CoNiAgCu (space group Pmm2)
functional: PBEsol+DMFT
largest lasting moment of a d shell in the paramagnet: 1.459 μB
largest instantaneous moment of a d shell: 1.792 μB
mass enhancement of the quasiparticles: 4.696

SrCaNb2N2O4 (space group I4mm)
functional: PBEsol+DMFT
largest lasting moment of a d shell in the paramagnet: 0.036 μB
largest instantaneous moment of a d shell: 1.453 μB